Calculated properties

## NaSrTeF in P4/nmm
r²SCAN+rVV10 results
calculated energy gap: 2.87 eV

## YCoGe₂ in No. 63
r2SCAN results
heat of formation: -0.61 eV atom⁻¹